Hf0.5Zr0.5O2 in the tetragonal P42/nmc structure with Nb replacing 6.25% of the cations and N replacing 3.12% of the anions, stress-free, one quasi-random Hf15Zr15Nb2O62N2 cell by DFT-LDA (remark: the same calculation in r2SCAN+rVV10 missed its lab check) -> energy relative to the polar orthorhombic Pca2_1 phase 36.6 meV per formula unit
P21/c ZrO2 co-doped with 6.25% Ga and 6.25% Sc on the cation sublattice, charge-compensated by vacancies on 3.12% of O sites, stress-free, one quasi-random Zr28Ga2Sc2O62 cell by DFT-LDA (remark: not checked against measurements; the polar phase is strongly distorted) -> energy relative to the polar orthorhombic Pca2_1 phase -33.7 meV per formula unit
Hf0.25Zr0.75O2, orthorhombic Pbca, antipolar, V_O site fraction 6.25%, uncompensated, stress-free, one quasi-random Zr24Hf8O60 cell by DFT-LDA (remark: not checked against measurements) -> energy relative to the polar orthorhombic Pca2_1 phase -16.3 meV per formula unit
(Y, Gd)-codoped ZrO2 in the antipolar Pbca structure (6.25% and 6.25% cation substitution, respectively, with compensating vacancies at 3.12% of O sites), stress-free, one quasi-random Zr28Y2Gd2O62 cell by HSE06 on r2SCAN+rVV10 geometries (remark: not checked against measurements; a more distorted form of the stress-free polar phase is lower) -> energy relative to the polar orthorhombic Pca2_1 phase -12.3 meV per formula unit
antipolar orthorhombic (Pbca) ZrO2 with Ge on 3.12% of the cation sites, stress-free, one quasi-random Zr31GeO64 cell by r2SCAN+rVV10 (remark: not checked against measurements) -> energy relative to the polar orthorhombic Pca2_1 phase 0.6 meV per formula unit
monoclinic (P21/c) ZrO2 with Y on 6.25% of the cation sites, Si on 3.12% of the cation sites and compensating vacancies on 1.56% of the O sites, stress-free, one quasi-random Zr29Y2SiO63 cell by r2SCAN meta-GGA (remark: not checked against measurements) -> energy relative to the polar orthorhombic Pca2_1 phase -38.0 meV per formula unit
Hf0.5Zr0.5O2 in the tetragonal P42/nmc phase with 12.5% lanthanum and 12.5% tantalum substitution on the cation sublattice, stress-free, one quasi-random Hf12Zr12La4Ta4O64 cell by r2SCAN+rVV10 (remark: this method missed its lab check; the polar phase is strongly distorted; the tetragonal cell is distorted, and is tetragonal only on average) -> energy relative to the polar orthorhombic Pca2_1 phase -31.1 meV per formula unit
monoclinic Hf0.5Zr0.5O2 (P21/c) alloyed with Ce at 3.12% of the metal sites, stress-free, one quasi-random Zr16Hf15CeO64 cell by HSE06 on r2SCAN+rVV10 geometries (remark: not checked against measurements) -> energy relative to the polar orthorhombic Pca2_1 phase -58.9 meV per formula unit
indium and tantalum co-doped ZrO2, antipolar orthorhombic phase (Pbca), at 12.5% and 12.5% of cation sites, respectively, stress-free, one quasi-random Zr24In4Ta4O64 cell by r2SCAN meta-GGA (remark: not checked against measurements) -> energy relative to the polar orthorhombic Pca2_1 phase -8.0 meV per formula unit
yttrium and niobium co-doped HfO2, antipolar orthorhombic phase (Pbca), at 3.12% and 3.12% of cation sites, respectively, stress-free, one quasi-random Hf30YNbO64 cell by DFT (PBEsol) (remark: not checked against measurements) -> energy relative to the polar orthorhombic Pca2_1 phase -16.6 meV per formula unit
vanadium and nitrogen co-doped monoclinic HfO2 (P21/c) with cation-site and anion-site dopant fractions of 12.5% and 6.25% respectively, stress-free, one quasi-random Hf28V4O60N4 cell by HSE06 on r2SCAN+rVV10 geometries (remark: not checked against measurements) -> energy relative to the polar orthorhombic Pca2_1 phase -42.8 meV per formula unit
antipolar orthorhombic (Pbca) HfO2 with Al on 12.5% of the cation sites, Ge on 6.25% of the cation sites and compensating vacancies on 3.12% of the O sites, stress-free, one quasi-random Hf26Al4Ge2O62 cell by r2SCAN+rVV10 (remark: not checked against measurements; the polar phase is strongly distorted) -> energy relative to the polar orthorhombic Pca2_1 phase 2.4 meV per formula unit
antipolar Pbca Hf0.5Zr0.5O2 co-doped with 12.5% Al on the cation sublattice and 6.25% F on the anion sublattice, stress-free, one quasi-random Hf14Zr14Al4O60F4 cell by r2SCAN+rVV10 (remark: not checked against measurements; a more distorted form of the stress-free polar phase is lower) -> energy relative to the polar orthorhombic Pca2_1 phase 14.6 meV per formula unit
In-Nb co-doped Pbcn HfO2 (6.25 cat.% In, 6.25 cat.% Nb), stress-free, one quasi-random Hf28In2Nb2O64 cell by HSE06 on r2SCAN+rVV10 geometries (remark: not checked against measurements) -> energy relative to the polar orthorhombic Pca2_1 phase -21.5 meV per formula unit
Sn-doped antipolar o-Hf0.5Zr0.5O2 (Pbca) with Sn on 6.25% of cation sites and 1.56% of O sites vacant without charge compensation, stress-free, one quasi-random Hf15Zr15Sn2O63 cell by DFT-LDA (remark: not checked against measurements) -> energy relative to the polar orthorhombic Pca2_1 phase -10.5 meV per formula unit
(Gd, Ti)-codoped Hf0.5Zr0.5O2 in the antipolar Pbca structure (6.25% and 3.12% cation substitution, respectively, with compensating vacancies at 1.56% of O sites), stress-free, one quasi-random Zr15Hf14Gd2TiO63 cell by DFT (PBEsol) (remark: not checked against measurements) -> energy relative to the polar orthorhombic Pca2_1 phase -6.4 meV per formula unit
Si-doped antipolar o-HfO2 (Pbca) with Si on 3.12% of cation sites and 1.56% of O sites vacant without charge compensation, stress-free, one quasi-random Hf31SiO63 cell by r2SCAN meta-GGA (remark: not checked against measurements) -> energy relative to the polar orthorhombic Pca2_1 phase -10.4 meV per formula unit
P42/nmc HfO2 containing 6.25 cation% Gd, 3.12 cation% Si and compensating vacancies on 1.56% of O sites, stress-free, one quasi-random Hf29Gd2SiO63 cell by DFT-LDA (remark: the same calculation in r2SCAN+rVV10 missed its lab check; the tetragonal cell is distorted, and is tetragonal only on average) -> energy relative to the polar orthorhombic Pca2_1 phase -13.2 meV per formula unit
orthorhombic HfO2 (Pbcn, nonpolar) doped with 12.5 cation% Ta and 6.25 anion% N, stress-free, one quasi-random Hf28Ta4O60N4 cell by r2SCAN meta-GGA (remark: not checked against measurements) -> energy relative to the polar orthorhombic Pca2_1 phase 5.9 meV per formula unit
Cd-doped monoclinic Hf0.5Zr0.5O2 (P21/c) with Cd on 6.25% of cation sites and charge-compensating vacancies on 3.12% of O sites, stress-free, one quasi-random Hf15Zr15Cd2O62 cell by r2SCAN+rVV10 (remark: not checked against measurements) -> energy relative to the polar orthorhombic Pca2_1 phase -33.2 meV per formula unit
gadolinium and tantalum co-doped HfO2, monoclinic P21/c polymorph, 3.12% and 3.12% of cation sites respectively, stress-free, one quasi-random Hf30GdTaO64 cell by DFT (PBEsol) (remark: not checked against measurements) -> energy relative to the polar orthorhombic Pca2_1 phase -56.1 meV per formula unit
P42/nmc-phase ZrO2 whose cation sites are 6.25% Be and whose O sites are 3.12% vacant, the vacancies compensating the dopant, stress-free, one quasi-random Zr30Be2O62 cell by r2SCAN+rVV10 (remark: this method missed its lab check) -> energy relative to the polar orthorhombic Pca2_1 phase -39.6 meV per formula unit
monoclinic Hf0.5Zr0.5O2 (P21/c) alloyed with C at 6.25% of the metal sites, stress-free, one quasi-random Hf15Zr15C2O64 cell by DFT (PBEsol) (remark: not checked against measurements) -> energy relative to the polar orthorhombic Pca2_1 phase -58.3 meV per formula unit
P42/nmc-phase HfO2 whose cation sites are 6.25% Be and whose O sites are 3.12% vacant, the vacancies compensating the dopant, stress-free, one quasi-random Hf30Be2O62 cell by DFT (PBEsol) (remark: the same calculation in r2SCAN+rVV10 missed its lab check; the tetragonal cell is distorted, and is tetragonal only on average) -> energy relative to the polar orthorhombic Pca2_1 phase -15.3 meV per formula unit